{"formula": "bare (110)-oriented molybdenum surface", "case": "Cl atom (bonded to Ta, and to Mo of the surface; one of 2 alike) of intact adsorbed TaCl5, coverage 0.89 per nm²", "xc": "r2SCAN ΔSCF on r2SCAN+rVV10 geometries", "remark": "not checked against measurements; at best metastable, as a reacted form is lower", "ΔEB(Cl 2p3/2) + Φ(adsorbate-free surface), relative to the average over 5 Cl bonded to Ta in gaseous TaCl5 [eV]": -2.45, "initial-state part of the Cl 2p3/2 shift (relative to Cl bonded to Ta in gaseous TaCl5, a mean over 5 such atoms, after adding the adsorbate-free surface's work function) [eV]": 0.03, "final-state (screening) part of the Cl 2p3/2 shift (relative to Cl bonded to Ta in gaseous TaCl5, a mean over 5 such atoms, after adding the adsorbate-free surface's work function) [eV]": -2.48}
{"formula": "clean m-HfO2(-111)", "case": "Cl atom (bonded to 2 Hf of the surface) of the adsorbed product of the step ZrCl4 → ZrCl3* + Cl*, coverage 0.76 per nm²", "xc": "HSE06 ΔSCF on r2SCAN+rVV10 geometries", "remark": "not checked against measurements; the product may have lower forms", "chemical shift ΔEb of the chlorine 2p3/2 binding energy relative to chlorine bonded to zirconium in ZrCl4 vapour [eV]": -2.62}
{"formula": "β-Si3N4(0001) surface with 6.0 NH2 and 6.0 NH groups per nm²", "case": "Cl atom (bonded to Ta) of intact adsorbed TaCl5, coverage 0.67 per nm²", "xc": "PBEsol ΔSCF on r2SCAN+rVV10 geometries", "remark": "not checked against measurements; a bond of the surface opens", "Cl 2p3/2 CLS relative to gas-phase TaCl5 (Cl bonded to Ta, averaged over 5 atoms) [eV]": -4.47}
{"formula": "bare (111)-oriented platinum surface", "case": "Cl atom (in Cl3MoO; bonded to Mo, and to Pt of the surface; one of 2 alike) of the adsorbed product of the step MoOCl4 → MoOCl3* + Cl*, coverage 0.94 per nm²", "xc": "PBEsol ΔSCF on r2SCAN+rVV10 geometries", "remark": "not checked against measurements; the program warned about the relaxation's electronic state; the product may have lower forms", "Cl 2p3/2 binding energy shift relative to Cl bonded to Mo in gas-phase MoOCl4 (work function of the adsorbate-free surface added) [eV]": -1.77}
{"formula": "F–Si(100)(2×1) with one Si–F bond per dimer atom", "case": "Cl atom (bonded to Zr; one of 4 alike) of intact adsorbed ZrCl4, coverage 0.85 per nm²", "xc": "r2SCAN ΔSCF on r2SCAN+rVV10 geometries", "remark": "not checked against measurements; at best metastable, as a reacted form is lower", "chemical shift ΔEb of the chlorine 2p3/2 binding energy relative to chlorine bonded to zirconium in ZrCl4 vapour [eV]": -1.14, "Cl 2p3/2 binding-energy shift excluding final-state relaxation, relative to Cl bound to Zr in gaseous ZrCl4 [eV]": 0.04, "electronic relaxation part of the chlorine 2p3/2 XPS shift, referenced to Cl attached to Zr in ZrCl4 vapour [eV]": -1.18}
{"formula": "bare C54-TiSi2(001)", "case": "Cl atom (bonded to Mo, and to Ti of the surface; one of 4 alike) of intact adsorbed MoCl5, coverage 0.64 per nm²", "xc": "r2SCAN ΔSCF on r2SCAN+rVV10 geometries", "remark": "not checked against measurements; the thin slab distorts; the surface is metastable, as it has a lower form; at best metastable, as a reacted form is lower", "Cl 2p3/2 binding energy shift relative to Cl bonded to H in gas-phase HCl (work function of the adsorbate-free surface added) [eV]": -5.08, "Cl 2p3/2 BE shift, initial-state part (adsorbate-free surface WF added, reference: Cl bonded to H in gas-phase HCl) [eV]": -0.91, "electronic relaxation part of the work-function-corrected chlorine 2p3/2 XPS shift vs. Cl attached to H in HCl vapour (Φ of the adsorbate-free surface added) [eV]": -4.17}
{"formula": "bare Al(111)", "case": "Cl atom (bonded to Al of the surface) of the adsorbed product of the step AlCl3 → AlCl2* + Cl*, coverage 0.91 per nm²", "xc": "PBEsol ΔSCF on r2SCAN+rVV10 geometries", "remark": "not checked against measurements; the product may have lower forms", "Cl 2p3/2 binding energy shift relative to Cl bonded to Al in gas-phase AlCl3 (work function of the adsorbate-free surface added) [eV]": -4.21}
{"formula": "trimethylsilylated α-cristobalite SiO2(101) (2.4 OSiMe3/nm², 2.4 OH/nm²)", "case": "Cl atom (bonded to Al; one of 2 alike) of intact adsorbed AlMeCl2, coverage 0.61 per nm²", "xc": "PBEsol ΔSCF on r2SCAN+rVV10 geometries", "remark": "not checked against measurements; one of several forms of this termination", "core-level Cl 2p3/2 binding-energy shift (relative to Cl bonded to Al in gaseous AlMeCl2) [eV]": -2.30}
{"formula": "bare Ta(110)", "case": "Cl atom (bonded to 3 Ta of the surface; one of 2 alike) of reacted Cl2 (split into 2 × Cl (on Ta)), coverage 0.81 per nm²", "xc": "r2SCAN ΔSCF on r2SCAN+rVV10 geometries", "remark": "not checked against measurements; other products may be lower", "Cl 2p3/2 XPS BE shift (ref. Cl bonded to Cl in Cl2 gas, adsorbate-free surface WF added) [eV]": -3.31, "initial-state component of the Cl 2p3/2 binding-energy shift with respect to Cl bonded to one other Cl in the free Cl2 molecule (vacuum-referenced by adding the adsorbate-free surface's work function) [eV]": 0.29, "final-state term of the Cl 2p3/2 CLS (ref. Cl bound to Cl in gas-phase Cl2, adsorbate-free surface WF added) [eV]": -3.60}
{"formula": "hydroxylated monoclinic ZrO2(-111) surface (4.5 bridging OH/nm²)", "case": "Cl atom (in Cl2Hf; bonded to Hf) of the adsorbed product of the step O-H* + O-HfCl3* → (O)2HfCl2* + HCl (earlier: HfCl4 binds at O-H and loses Cl as HCl), coverage 0.75 per nm²", "xc": "HSE06 ΔSCF on r2SCAN+rVV10 geometries", "remark": "not checked against measurements; the product may have lower forms", "chemical shift ΔEb of the chlorine 2p3/2 binding energy relative to chlorine bonded to hafnium in HfCl4 vapour [eV]": -3.41}
{"formula": "gaseous silicon dichloride (SiCl2)", "case": "Cl atom (bonded to Si; one of 2 alike), isolated molecule", "xc": "CCSD(T) with a fixed core hole on r2SCAN+rVV10 geometries", "chemical shift ΔEb of the chlorine 2p3/2 binding energy relative to chlorine bonded to hydrogen in HCl vapour [eV]": -1.23}
{"formula": "hydroxylated wurtzite ZnO(0001), with 5.6 bridging OH per nm²", "case": "Cl atom (bonded to Hf, and to Zn of the surface; one of 3 alike) of intact adsorbed HfCl4, coverage 0.92 per nm²", "xc": "PBEsol ΔSCF on r2SCAN+rVV10 geometries", "remark": "not checked against measurements; the slab has an unscreened polarization field; a bond of the surface opens", "chemical shift ΔEb of the chlorine 2p3/2 binding energy relative to chlorine bonded to hafnium in HfCl4 vapour [eV]": -3.72}